Computed values

wurtzite TeZn
functional: DFT (PBEsol)
bulk modulus: 50 GPa
measured: TeZn (cubic ZnS type, F-43m): bulk modulus = 51 GPa (mean cation polyhedral modulus, equals crystal's by symmetry)